Calculated properties

According to r2SCAN on HSE06 geometries, the (P(N)–Cd(Ga)) defect complex in hexagonal GaN (charge 0, spin 1/2, about Cs symmetry, nucleus: Ga with 4 N at 1.92 to 1.96 Å, 5.04 Å from the atom with the most spin, mean of 2 alike) (remark: rough, as it's sensitive to the k-mesh; the isotropic part lacks core polarization; in a test radical the isotropic part was over 25% off the all-electron value) has an isotropic ⁶⁹Ga hyperfine coupling a of -13.8 MHz and an axial ⁶⁹Ga hyperfine coupling b (A∥ = a + 2b) of 2.02 MHz.